DFT results

Calculations on MgZnHfTiN4 [No. 10] with r²SCAN yield a shortest distance from Hf to its first shell of neighbours of 2.172 Å and a longest distance from Hf to its first shell of neighbours of 2.173 Å.
Calculations on HfTi5Mo2Ga4 intermetallic [No. 12] with r²SCAN yield a shortest distance from Hf to its first shell of neighbours of 2.734 Å and a longest distance from Hf to its first shell of neighbours of 3.413 Å.